Calculated properties

At the vdW-DF2 level, CF3COOH adsorbed on bare Ru(0001) (coverage 0.99 per nm², intact) shows a shortest adsorbate–surface C–Ru distance of 2.21 Å.